Simulation summary

1. formation of RuH(SiHCl2)(CO)4 from Ru(CO)4 and SiH2Cl2 by gas-phase oxidative addition: collision theory for hard spheres 5 Å across (remark: not checked against measurements; no saddle was found, and the real rate may be far lower; may be far slower at low pressure) upper bound on log10 k_HPL at 100 °C (k in cm³/molecule/s) -9.6, upper bound on log10 k_HPL at 200 °C (k in cm³/molecule/s) -9.5, upper bound on log10 k_HPL at 300 °C (k in cm³/molecule/s) -9.5, upper bound on log10 k_HPL at 400 °C (k in cm³/molecule/s) -9.4
2. TiO2 in the rutile structure with Sn occupying 1 of the Ti sites in 8 formula units, (110) film clamped to the lattice of SnO2, space group Cm: r²SCAN+rVV10 (remark: not checked against measurements) fraction of O character at the top of the valence band 0.99, fraction of Ti character at the bottom of the conduction band 0.87, fraction of O character at the bottom of the conduction band 0.08, fraction of Sn character at the bottom of the conduction band 0.05
3. amorphous HfO2 with 6.7 OH per nm², reaction [C6H6N]* + HfI4 → I* + [C6H6N]HfI3 at a full inhibitor layer of aniline (bound by aniline + OH* → C6H6N* + H2O; 4.2 per nm²), 1.19 nm² cell, gas at 10 Pa: transition-state theory on rev-vdW-DF2//r²SCAN+rVV10 (remark: not checked against measurements; from a constrained structure, not a true saddle; one patch of a glass that a learned potential made; with estimated vibrations) activation energy for reaction out of the adsorbed state from the Arrhenius equation at 250 °C 1.51 eV, decadic logarithm of the rate coefficient in s⁻¹ for reaction out of the adsorbed state at 250 °C -2.5, base-10 logarithm of the reverse rate coefficient in s⁻¹ at 250 °C -0.3, lg of the reactive collision probability at the surface at 250 °C -16.6
4. InGaZnO4 (amorphous, low density, 5.24 g/cm³), Zn atom (bonded to 4 O; 2.36 Å from the defect) at interstitial H (charge +1; as a hydroxyl; nearest metals Ga at 2.4 Å, Zn at 2.4 Å, In at 3.1 Å, Ga at 3.3 Å and Ga at 3.3 Å): LAK on r²SCAN geometries (remark: such values missed their lab check; a learned potential made the glass) nuclear quadrupole coupling constant C_Q of ⁶⁷Zn 34.3 MHz
5. gaseous B(SiH3)2, name: bis(silyl)boron: ωB97M-V//ωB97X-D3(BJ) (remark: not checked against measurements) IE_v 7.49 eV, adiabatic ionization energy (AIE) 7.19 eV, vertical electron affinity 1.25 eV, electron affinity E(optimized neutral) − E(optimized anion) 1.63 eV, anion vertical electron detachment energy (VEDE) 1.89 eV
6. polar orthorhombic (Pca21) ZrO2 with Ga on 12.5% of the cation sites and F on 6.25% of the anion sites, stress-free, one quasi-random Zr28Ga4O60F4 cell, lowest unconstrained path found for polarization reversal in 32 formula units: HSE06 on r²SCAN+rVV10 geometries calculated E_gap (at the transition state) 5.57 eV
7. HfPtSi (Pnma), r2SCAN structure, axes b < a < c: HSE06 + Boltzmann transport with a constant mean free path (remark: not checked against measurements; its Fermi surface is small, so slight doping could change this greatly) transverse ordinary magnetoresistance Δρ/ρ0 (three-axis mean, B × mean free path = 100 T·nm) 6.5 %, transverse ordinary magnetoresistance Δρ/ρ0 (three-axis mean, B × mean free path = 1000 T·nm) 200 %, longitudinal Lorentz-force magnetoresistance Δρ/ρ0 (three-axis mean, B × mean free path = 100 T nm) 1.4 %, longitudinal Lorentz-force magnetoresistance Δρ/ρ0 (three-axis mean, B × mean free path = 1000 T nm) 16 %
8. protolytic elimination of HF from MoOF4 + CH3OH to form MoO(CH3O)F3 in the gas phase: ωB97M-V//ωB97X-D3(BJ) (remark: this method missed its lab check on transition metals' reaction enthalpies) ΔH of reaction at 298 K -4.4 kJ mol⁻¹, ΔG of reaction at 100 °C and 1 bar -3.4 kJ mol⁻¹, ΔG of reaction at 200 °C and 1 bar -2.8 kJ mol⁻¹, ΔG of reaction at 300 °C and 1 bar -2.2 kJ mol⁻¹, ΔG of reaction at 400 °C and 1 bar -1.7 kJ mol⁻¹